First-principles data

G₀W₀@r2SCAN run on CaO2 (I4/mmm) finished: calculated least direct gap by G0W0 with spin-orbit coupling = 6.57 eV, calculated excess of the least direct gap over the band gap by G0W0 with spin-orbit coupling = 0.15 eV
G₀W₀@r2SCAN (with r2SCAN's spin-orbit coupling added) run on ZnTeO4 (P2/c) finished: calculated least direct gap by G0W0 with spin-orbit coupling = 3.51 eV, calculated excess of the least direct gap over the band gap by G0W0 with spin-orbit coupling = 0.34 eV
G₀W₀@r2SCAN (with r2SCAN's spin-orbit coupling added) run on Rb3LaF6 (P21/c) finished: calculated least direct gap by G0W0 with spin-orbit coupling = 10.15 eV, calculated excess of the least direct gap over the band gap by G0W0 with spin-orbit coupling = 0.00 eV
G₀W₀@r2SCAN (with r2SCAN's spin-orbit coupling added) run on Ga4Se3S (P63mc) finished: calculated least direct gap by G0W0 with spin-orbit coupling = 2.36 eV, calculated excess of the least direct gap over the band gap by G0W0 with spin-orbit coupling = 0.00 eV
G₀W₀@r2SCAN (with r2SCAN's spin-orbit coupling added) run on 2H-molybdenum disulfide (P63/mmc) finished: calculated least direct gap by G0W0 with spin-orbit coupling = 2.02 eV, calculated excess of the least direct gap over the band gap by G0W0 with spin-orbit coupling = 0.62 eV
G₀W₀@r2SCAN (with r2SCAN's spin-orbit coupling added) run on Cd2Sn3O8 (P4332) finished: calculated least direct gap by G0W0 with spin-orbit coupling = 3.51 eV, calculated excess of the least direct gap over the band gap by G0W0 with spin-orbit coupling = 0.02 eV
G₀W₀@r2SCAN (with r2SCAN's spin-orbit coupling added) run on Al4Sb3As (I-42m) finished: calculated least direct gap by G0W0 with spin-orbit coupling = 1.75 eV, calculated excess of the least direct gap over the band gap by G0W0 with spin-orbit coupling = 0.04 eV
G₀W₀@r2SCAN (with r2SCAN's spin-orbit coupling added) run on Zn4Se3S (P-43m) finished: calculated least direct gap by G0W0 with spin-orbit coupling = 2.85 eV, calculated excess of the least direct gap over the band gap by G0W0 with spin-orbit coupling = 0.00 eV
G₀W₀@r2SCAN (with r2SCAN's spin-orbit coupling added) run on cubic perovskite strontium metasilicate finished: calculated least direct gap by G0W0 with spin-orbit coupling = 6.58 eV, calculated excess of the least direct gap over the band gap by G0W0 with spin-orbit coupling = 0.72 eV
G₀W₀@r2SCAN (with r2SCAN's spin-orbit coupling added) run on Cd4ZnS5 (R3m) finished: calculated least direct gap by G0W0 with spin-orbit coupling = 2.45 eV, calculated excess of the least direct gap over the band gap by G0W0 with spin-orbit coupling = 0.00 eV
G₀W₀@r2SCAN (with r2SCAN's spin-orbit coupling added) run on WZ indium phosphide finished: calculated least direct gap by G0W0 with spin-orbit coupling = 1.44 eV, calculated excess of the least direct gap over the band gap by G0W0 with spin-orbit coupling = 0.00 eV
G₀W₀@r2SCAN (with r2SCAN's spin-orbit coupling added) run on BiScO4 (P21212) finished: calculated least direct gap by G0W0 with spin-orbit coupling = 2.49 eV, calculated excess of the least direct gap over the band gap by G0W0 with spin-orbit coupling = 0.00 eV
G₀W₀@r2SCAN (with r2SCAN's spin-orbit coupling added) run on GaAlSb2 (P-4m2) finished: calculated least direct gap by G0W0 with spin-orbit coupling = 1.16 eV, calculated excess of the least direct gap over the band gap by G0W0 with spin-orbit coupling = 0.15 eV
G₀W₀@r2SCAN (with r2SCAN's spin-orbit coupling added) run on SrReN3 (C2/c) finished: calculated least direct gap by G0W0 with spin-orbit coupling = 3.34 eV, calculated excess of the least direct gap over the band gap by G0W0 with spin-orbit coupling = 0.06 eV
G₀W₀@r2SCAN (with r2SCAN's spin-orbit coupling added) run on SrPb2(BO3)2 (P-3) finished: calculated least direct gap by G0W0 with spin-orbit coupling = 5.45 eV, calculated excess of the least direct gap over the band gap by G0W0 with spin-orbit coupling = 0.15 eV
G₀W₀@r2SCAN (with r2SCAN's spin-orbit coupling added) run on RbSn3As3 (Pnma) finished: calculated least direct gap by G0W0 with spin-orbit coupling = 1.29 eV, calculated excess of the least direct gap over the band gap by G0W0 with spin-orbit coupling = 0.18 eV
G₀W₀@r2SCAN (with r2SCAN's spin-orbit coupling added) run on ottemannite tin sesquisulfide finished: calculated least direct gap by G0W0 with spin-orbit coupling = 1.30 eV, calculated excess of the least direct gap over the band gap by G0W0 with spin-orbit coupling = 0.06 eV
G₀W₀@r2SCAN (with r2SCAN's spin-orbit coupling added) run on CaZn2P2 (P-3m1) finished: calculated least direct gap by G0W0 with spin-orbit coupling = 2.05 eV, calculated excess of the least direct gap over the band gap by G0W0 with spin-orbit coupling = 0.31 eV
G₀W₀@r2SCAN (with r2SCAN's spin-orbit coupling added) run on Cd2SnSiP4 (I-4) finished: calculated least direct gap by G0W0 with spin-orbit coupling = 1.97 eV, calculated excess of the least direct gap over the band gap by G0W0 with spin-orbit coupling = 0.00 eV
G₀W₀@r2SCAN (with r2SCAN's spin-orbit coupling added) run on PtAsP (P213) finished: calculated least direct gap by G0W0 with spin-orbit coupling = 1.73 eV, calculated excess of the least direct gap over the band gap by G0W0 with spin-orbit coupling = 0.61 eV
G₀W₀@r2SCAN (with r2SCAN's spin-orbit coupling added) run on ZnInAsTe (R3m) finished: calculated least direct gap by G0W0 with spin-orbit coupling = 0.86 eV, calculated excess of the least direct gap over the band gap by G0W0 with spin-orbit coupling = 0.00 eV
G₀W₀@r2SCAN (with r2SCAN's spin-orbit coupling added) run on Li2ZnSe2 (P3m1) finished: calculated least direct gap by G0W0 with spin-orbit coupling = 3.00 eV, calculated excess of the least direct gap over the band gap by G0W0 with spin-orbit coupling = 0.00 eV
G₀W₀@r2SCAN (with r2SCAN's spin-orbit coupling added) run on wurtzite GaP (P63mc) finished: calculated least direct gap by G0W0 with spin-orbit coupling = 2.31 eV, calculated excess of the least direct gap over the band gap by G0W0 with spin-orbit coupling = 0.00 eV
G₀W₀@r2SCAN (with r2SCAN's spin-orbit coupling added) run on Mg2Cd3TeS4 (I-4m2) finished: calculated least direct gap by G0W0 with spin-orbit coupling = 2.14 eV, calculated excess of the least direct gap over the band gap by G0W0 with spin-orbit coupling = 0.00 eV